According to transition-state theory on r²SCAN+rVV10, the reaction Si-O + HCl → Si-Cl + H-O of one molecule with one Si-O bond in densified SiO2 glass (at one 1.65 Å bond picked for a low transition state, with the attacked Si bonded to 4 O, and the leaving O to 2 Si at an angle of 116° to the bond) (remark: not checked against measurements; the glass is a bond-switching model; rough, as the saddle's unstable mode wasn't resolved; no tunnelling or back reaction) has a base-10 logarithm of the ZPE-inclusive rate prefactor in s⁻¹ at 25 °C of 10.9, a lg k at 400 °C (rate constant k in s⁻¹, reactant molecule already beside the bond) of 2.7, a log10 of the reaction rate per bond in s⁻¹ at 400 °C, in equilibrium with the gas at 1 bar of -1.2, a base-10 logarithm of the ZPE-inclusive rate prefactor in s⁻¹ at 400 °C of 11.5, a lg k at 900 °C (rate constant k in s⁻¹, reactant molecule already beside the bond) of 6.6 and a log10 of the reaction rate per bond in s⁻¹ at 900 °C, in equilibrium with the gas at 1 bar of 1.7.